We ran r2SCAN+rVV10 on ordered W<sub>0.5</sub>Mo<sub>0.5</sub>Te<sub>0.5</sub>Se<sub>1.5</sub> (space group P3m1) and found that its conduction-band effective mass is 0.77 m_0.
We ran r²SCAN on InBF4 (space group Pmn21) and found that its E<sub>form</sub> is -2.71 eV atom⁻¹.
When CaMn<sub>2</sub>(P<sub>2</sub>O<sub>7</sub>)<sub>2</sub> (space group P1) is calculated with r2SCAN+U, the paramagnetic Curie temperature θ<sub>p</sub> is 15 K.
When Nb<sub>3</sub>Mo<sub>4</sub> (space group I4/mmm) is calculated with r²SCAN, the maximum ρλ over the transport axes is 8.81 ×10⁻¹⁶ Ω m².